crystal	case	functional	remark	d(Si-H), q = 0 [Å]	harmonic Si-H stretch frequency at charge 0 [1/cm]	anharmonic Si–H stretching frequency, charge state 0 [1/cm]	harmonic Si–deuterium stretch wavenumber, q = 0 [1/cm]	anharmonically corrected Si-D stretch wavenumber for charge state 0 [1/cm]
N on Si's site with added H near the interface of nitrided SiO2 on Si(001)	7.6 Å from interface 1 on the Si side	DFT (r2SCAN)	one site in one model; the passivant doesn't stay bonded at the defect; this method missed its lab check	1.472	2265	2170	1630	1581